DD-RSH-CAM run on zinc-blende GeSi (F-43m), Gd on Si's site (remark: 4f levels left out) finished: transition level ε(+1/0) measured from the VBM = 0.32 eV, transition level ε(+1/0) measured down from the CBM = 0.68 eV, transition level ε(0/-1) measured from the VBM = 0.41 eV, transition level ε(0/-1) measured down from the CBM = 0.60 eV
r²SCAN with HSE06 band edges run on ilmenite-type LiNbO3, antisite lithium on the niobium sublattice (Li_Nb) (remark: further charges may be stable) finished: transition level ε(+4/+3) measured from the VBM = 0.67 eV, transition level ε(+3/+2) measured from the VBM = 1.24 eV
DD-RSH-CAM run on monoclinic NaSbS2 (C2/c), S vacancy finished: transition level ε(+2/0) measured from the VBM = 0.48 eV, transition level ε(+2/0) measured down from the CBM = 1.34 eV
hybrid DFT (HSE06) run on 1T-HfSe2, missing hafnium atom (V_Hf) finished: transition level ε(+2/0) measured from the VBM = 0.18 eV, transition level ε(+2/0) measured down from the CBM = 1.00 eV, transition level ε(0/-2) measured from the VBM = 0.64 eV, transition level ε(0/-2) measured down from the CBM = 0.53 eV
hybrid DFT (HSE06) run on Sr3Ga3SbSi2O14 (P321), Ga vacancy finished: transition level ε(+2/+1) measured from the VBM = 1.27 eV, transition level ε(+1/-3) measured from the VBM = 2.43 eV, transition level ε(+1/-3) measured down from the CBM = 3.08 eV
hybrid DFT (HSE06) run on Bi1 Cu1 O1 Se1 (P4/nmm), hydrogen in an interstitial position (H_i) (remark: further charges may be stable) finished: transition level ε(+1/-1) measured from the VBM = 1.07 eV, transition level ε(+1/-1) measured down from the CBM = 0.06 eV
DD-RSH-CAM run on Ge1 Se3 Tl2 (P-1), antimony-on-germanium substitution (Sb_Ge) finished: transition level ε(+1/-1) measured from the VBM = 0.80 eV, transition level ε(+1/-1) measured down from the CBM = 0.94 eV
hybrid DFT (HSE06) run on Ir1 S1 Sb1 (Pbca), missing antimony atom (V_Sb) finished: transition level ε(0/-1) measured from the VBM = 1.04 eV, transition level ε(0/-1) measured down from the CBM = 1.04 eV, transition level ε(-1/-2) measured from the VBM = 1.32 eV, transition level ε(-1/-2) measured down from the CBM = 0.76 eV, transition level ε(-2/-3) measured from the VBM = 1.89 eV, transition level ε(-2/-3) measured down from the CBM = 0.19 eV
hybrid DFT (HSE06) run on Se1 Te1 (P1), missing tellurium atom (V_Te), 1a site at (0, 0, 0) (remark: further charges may be stable) finished: transition level ε(+2/0) measured from the VBM = 0.22 eV, transition level ε(+2/0) measured down from the CBM = 0.80 eV, transition level ε(0/-1) measured from the VBM = 0.23 eV, transition level ε(0/-1) measured down from the CBM = 0.78 eV, transition level ε(-1/-2) measured from the VBM = 0.28 eV, transition level ε(-1/-2) measured down from the CBM = 0.74 eV
r²SCAN with HSE06 band edges run on O6 Sc2 W1 (P42/mnm), missing scandium atom (V_Sc) finished: transition level ε(+1/0) measured from the VBM = 0.90 eV, transition level ε(+1/0) measured down from the CBM = 3.03 eV
hybrid DFT (HSE06) run on Ag1 O5 P1 Sn1 (C2/c), native oxygen interstitial (O_i) (remark: further charges may be stable) finished: transition level ε(0/-1) measured from the VBM = 0.69 eV, transition level ε(0/-1) measured down from the CBM = 2.51 eV
hybrid DFT (HSE06) run on Be1 Cu2 S4 Sn1 (I-42m), antimony-on-tin substitution (Sb_Sn) finished: transition level ε(+1/0) measured from the VBM = 0.34 eV, transition level ε(+1/0) measured down from the CBM = 0.81 eV, transition level ε(0/-1) measured from the VBM = 0.74 eV, transition level ε(0/-1) measured down from the CBM = 0.41 eV